First-principles data

* Si(110), with one H on each top Si atom, etch step H(g) → H (on the site's neighbour Si), with the surface's Si-Si parted (the first reaction of H• near the Si-Si chain bond of (*Si)(*SiH)2SiH), 1.25 nm² cell: r2SCAN+rVV10 length of the newly formed Si–H bond in the product 1.49 Å